Task: estimate the DFT-r2SCAN result for La4Al in I4/m.
Answer: mean Bader basin volume (La) 30.9 Å³ and mean Bader basin volume (Al) 35.2 Å³

Q: What does DFT-r2SCAN give for LaRu2Sn2 in I4/mmm, No. 139?
A: The mean Bader basin volume (La) is 23.2 Å³, the mean Bader basin volume (Ru) is 21.8 Å³ and the mean Bader basin volume (Sn) is 22.4 Å³.

Task: estimate the DFT-r2SCAN result for Eu3Zn2Sb3O14 in R-3m, No. 166.
Answer: mean Bader basin volume (Eu) 15.0 Å³, mean Bader basin volume (Zn) 9.8 Å³, mean Bader basin volume (Sb) 8.8 Å³ and mean Bader basin volume (O) 13.1 Å³

Q: What does DFT-r2SCAN give for Zr3N2 in Immm, No. 71?
A: The mean Bader basin volume (Zr) is 16.0 Å³ and the mean Bader basin volume (N) is 12.7 Å³.

Task: estimate the DFT-r2SCAN result for AgMnIn4S8 in R3m.
Answer: mean Bader basin volume (Ag) 22.2 Å³, mean Bader basin volume (Mn) 10.7 Å³, mean Bader basin volume (In) 16.2 Å³ and mean Bader basin volume (S) 26.6 Å³

Task: estimate the DFT-r2SCAN result for Ca2NiSn2 in Pmmn, No. 59.
Answer: mean Bader basin volume (Ca) 15.4 Å³, mean Bader basin volume (Ni) 20.8 Å³ and mean Bader basin volume (Sn) 36.1 Å³

Task: estimate the DFT-r2SCAN result for TaNb14V in P4/mmm, No. 123.
Answer: mean Bader basin volume (Ta) 19.2 Å³, mean Bader basin volume (Nb) 18.0 Å³ and mean Bader basin volume (V) 14.4 Å³

Q: What does DFT-r2SCAN give for LaRh2GaP in P4/nmm, No. 129?
A: The mean Bader basin volume (La) is 19.8 Å³, the mean Bader basin volume (Rh) is 18.6 Å³, the mean Bader basin volume (Ga) is 15.2 Å³ and the mean Bader basin volume (P) is 15.9 Å³.

Q: What does DFT-r2SCAN give for KBaGdWO6 in F-43m, No. 216?
A: The mean Bader basin volume (K) is 17.6 Å³, the mean Bader basin volume (Ba) is 23.1 Å³, the mean Bader basin volume (Gd) is 14.0 Å³, the mean Bader basin volume (W) is 8.5 Å³ and the mean Bader basin volume (O) is 14.2 Å³.

Q: What does DFT-r2SCAN give for MgCo3B2 in P6/mmm, No. 191?
A: The mean Bader basin volume (Mg) is 5.6 Å³, the mean Bader basin volume (Co) is 12.6 Å³ and the mean Bader basin volume (B) is 8.1 Å³.

Task: estimate the DFT-r2SCAN result for AuGaCr4S8 in F-43m, No. 216.
Answer: mean Bader basin volume (Au) 23.5 Å³, mean Bader basin volume (Ga) 13.1 Å³, mean Bader basin volume (Cr) 9.7 Å³ and mean Bader basin volume (S) 22.5 Å³

Task: estimate the r²SCAN+rVV10 result for NaH6TeO6F in R3, No. 146.
Answer: mean Bader basin volume (Na) 8.3 Å³, mean Bader basin volume (H) 1.4 Å³, mean Bader basin volume (Te) 8.4 Å³, mean Bader basin volume (O) 16.0 Å³ and mean Bader basin volume (F) 14.9 Å³

Q: What does DFT-r2SCAN give for lanthanum aluminum germanide in P6_3/mmc, No. 194?
A: The mean Bader basin volume (La) is 24.4 Å³, the mean Bader basin volume (Al) is 14.3 Å³ and the mean Bader basin volume (Ge) is 32.3 Å³.

Q: What does DFT-r2SCAN give for YMgNi4 in F-43m?
A: The mean Bader basin volume (Y) is 14.3 Å³, the mean Bader basin volume (Mg) is 6.0 Å³ and the mean Bader basin volume (Ni) is 15.9 Å³.

Q: What does DFT-r2SCAN give for 3C-gallium(III) phosphide?
A: The mean Bader basin volume (Ga) is 14.8 Å³ and the mean Bader basin volume (P) is 25.7 Å³.

Q: What does r²SCAN+rVV10 give for Rb2CoMnS4 in Fddd, No. 70?
A: The mean Bader basin volume (Rb) is 27.5 Å³, the mean Bader basin volume (Co) is 11.7 Å³, the mean Bader basin volume (Mn) is 11.3 Å³ and the mean Bader basin volume (S) is 31.6 Å³.

Q: What does DFT-r2SCAN give for Mg3Pd2Ga4 in C2/m?
A: The mean Bader basin volume (Mg) is 6.5 Å³, the mean Bader basin volume (Pd) is 25.1 Å³ and the mean Bader basin volume (Ga) is 20.6 Å³.

Task: estimate the DFT-r2SCAN result for MgPd6Ag3 in P2_1/m, No. 11.
Answer: mean Bader basin volume (Mg) 5.4 Å³, mean Bader basin volume (Pd) 17.5 Å³ and mean Bader basin volume (Ag) 15.6 Å³

Task: estimate the DFT-r2SCAN result for TiPtCu in Cmcm, No. 63.
Answer: mean Bader basin volume (Ti) 9.3 Å³, mean Bader basin volume (Pt) 20.5 Å³ and mean Bader basin volume (Cu) 12.7 Å³

Q: What does r²SCAN+rVV10 give for Fr6H5I in C2/m, No. 12?
A: The mean Bader basin volume (Fr) is 48.0 Å³, the mean Bader basin volume (H) is 21.8 Å³ and the mean Bader basin volume (I) is 58.6 Å³.

Task: estimate the DFT-r2SCAN result for ZrPtSi3 in P2/m, No. 10.
Answer: mean Bader basin volume (Zr) 14.7 Å³, mean Bader basin volume (Pt) 25.1 Å³ and mean Bader basin volume (Si) 14.5 Å³

Task: estimate the DFT-r2SCAN result for Hf2AlGe3 in Amm2, No. 38.
Answer: mean Bader basin volume (Hf) 14.7 Å³, mean Bader basin volume (Al) 12.5 Å³ and mean Bader basin volume (Ge) 21.3 Å³

Task: estimate the r²SCAN+rVV10 result for TlCl2 in I41/a.
Answer: mean Bader basin volume (Tl) 25.2 Å³ and mean Bader basin volume (Cl) 32.0 Å³

Task: estimate the DFT-r2SCAN result for Ti5GaTe2 in I4/mcm.
Answer: mean Bader basin volume (Ti) 12.7 Å³, mean Bader basin volume (Ga) 20.5 Å³ and mean Bader basin volume (Te) 28.2 Å³